Simulation summary

With PBE, we obtain for HfZrO4 (Pmn21) (at 20 GPa) a theoretical lowest direct band-gap energy E_dir of 4.299 eV.
Calculations on InBa2SbO6 (P4/mmm) with SevenNet-l3i5 (machine-learned potential) yield an E_form of -2.07 eV/atom.
Calculations on PdNi6 (R-3) (+0.75% shear strain between [1-100] and [0001]) with PBE yield a near-Fermi-level density of states (DOS, window half-width ≈ 0.2 eV) of 1.712 states/eV per atom, a spin polarization near EF of -80.06 %, a maximum local spin moment of 0.688 μB, a strain energy per atom of 0.145 meV per atom and a shear stress σs of 0.516 GPa.
With HSE06@PBE, we obtain for Al2Se3 (P6_1) a theoretical Eg of 3.05 eV. As measured, Al2Se3 (defect wurtzite, P63mc) has a band gap of 3.1 eV (300 K).
Calculations on Al2GaAs3 (P3m1) (+1.2% equibiaxial strain in (0001)) with GW (G0W0@PBE) yield a theoretical Eg of 1.56 eV.
Calculations on NiPdGe2 (P2_1/m) (+1.5% equibiaxial strain in (010)) with vdW-DF-cx yield a near-Fermi-level density of states (DOS, window half-width ≈ 0.2 eV) of 0.357 states/eV per atom.
With PBEsol, we obtain for NbSi3C2Ge2 (P3m1) (at a pressure of 15 GPa) a volume of 13.0 Å³/atom.
With PET-OMat-S (machine-learned potential), we obtain for SnSe (P42/mmc) a G_VRH of 7.12 GPa, a VRH Young's modulus of 19.85 GPa, a C11 of 36.25 GPa, a C12 of 13.84 GPa, a C13 of 28.89 GPa and a C33 of 127.5 GPa. Experimentally, SnSe (Pnma) has a Young's modulus of 26.4 GPa (ultrasonic pulse echo). Experimentally, SnSe (α, Pnma) has a shear modulus of 16 GPa.